## GaP (gallium phosphide), (110) facet, 3.8 Å film
PBE+D3(BJ) results
surface energy: 0.82 J/m2
experiment: surface energy = 1.9 J/m² (zinc-blende, (110) face)

## O<sub>4</sub>SiSn(100) slab (Pmn2<sub>1</sub>), 5.9 Å film
CHGNet 0.3.0 (machine-learned potential) results
surface energy: 0.43 J/m2

## Ga4AlP5 (Imm2), (100) surface, 3.9 Å film
r2SCAN meta-GGA results
surface energy: 0.74 J/m2

## HfSi<sub>2</sub>Ti(010) slab (P2<sub>1</sub>/m), 9.3 Å film
r2SCAN meta-GGA results
remark: doubtful: it includes the strain energy of another functional's geometry
surface energy: 1.92 J/m2

## CrCuInRu(110) slab (P4mm), 9.1 Å film
PET-OMat-S (machine-learned potential) results
remark: not the ground state; doubtful: the cells may differ in a second way, such as a distortion that only some of them made, so their differences needn't come from the stated change
surface energy: 1.03 J/m2

## InGa2As3 (Imm2), (100) surface, 4.1 Å film
DFT-LDA results
surface energy: 0.61 J/m2

## α-cristobalite-like carbon dioxide(001) slab, 4.2 Å film
BLYP results
remark: doubtful: it includes the strain energy of another functional's geometry
surface energy: -1.03 J/m2

## HfSiO4 (Cmmm), (010) surface, 6.5 Å film
DFT (PBE) results
remark: doubtful: it includes the strain energy of another functional's geometry
surface energy: 0.95 J/m2

## CNNb<sub>2</sub>(11-20) slab (R-3m), 4.7 Å film
DFT (PBE) results
remark: doubtful: it includes the strain energy of another functional's geometry
surface energy: 2.73 J/m2

## RuAsP (Pmn21), (100) surface, 5.8 Å film
DFT (PBEsol) results
surface energy: 1.84 J/m2

## MgO<sub>2</sub>Zn(11-20) slab (R3m), 8.1 Å film
PBE+D3(BJ) results
remark: doubtful: it includes the strain energy of another functional's geometry
surface energy: 1.65 J/m2

## Al<sub>4</sub>Ti(11-20) slab (R-3m), 7.3 Å film
DFT (PBE) results
surface energy: 1.17 J/m2

## Co<sub>2</sub>NiSi<sub>6</sub>(100) slab (Immm), 3.8 Å film
DFT (PBEsol) results
surface energy: 1.81 J/m2

## AlC<sub>2</sub>V(10-10) slab (P6<sub>3</sub>mc), 14.3 Å film
DFT (PBEsol) results
surface energy: 1.92 J/m2

## HfO<sub>2</sub> (hafnium oxide) (Pbca), (001) facet, 15.2 Å film
r2SCAN meta-GGA results
surface energy: 1.86 J/m2

## ScGaN2 (P3m1), (11-20) surface, 8.5 Å film
MACE-MPA-0+D3(BJ) (machine-learned potential) results
surface energy: 1.63 J/m2